hybrid DFT (HSE06) run on Ca2MgRhO6 (space group R-3) (remark: not the ground state) finished: maximum site-projected spin moment = 0.561 Bohr magnetons
DFT-PBEsol run on strontium copper molybdenum oxide Sr3CuMoO6 (space group C2/c, monoclinic) finished: maximum site-projected spin moment = 0.734 Bohr magnetons